{"compound": "Fe1 Ga1 Nd3 Se7", "space_group": "P6₃", "method": "r2SCAN shifted to the HSE06 gap", "ordinary index no at 589 nm (E ⊥ c)": 2.73, "index of refraction along c at a wavelength of 589 nm": 2.78}